Calculated properties

N$_2$TaV (space group P-6m2) by DFT (PBEsol) (remark: without LO-TO splitting) → highest zone-center phonon frequency 656 cm⁻¹